Computed values

(0001)-oriented rhombohedral Al4Co3 surface (space group R-3m), 19.2 Å thick layer by WC -> density of electronic states g(E) within roughly 0.2 eV on either side of the Fermi level 0.686 states/eV per atom